Simulation summary

Q: What does DD-PBE0 on HSE06 geometries give for a complex of beryllium at a substitutional site and nitrogen at a substitutional site in cubic diamond (C) (charge 0, spin 1/2, about Cs symmetry, nucleus: C with 4 C at 1.53 to 1.56 Å, 2.42 Å from the atom with the most spin, mean of 2 alike)?
A: The carbon-13 contact hyperfine coupling is 18.5 MHz, the dipolar ¹³C hyperfine coupling constant T (A∥ = a_iso + 2T) is 5.17 MHz and the ∫(ρ↑ − ρ↓) dV over the atom's Voronoi cell is 0.036 electrons.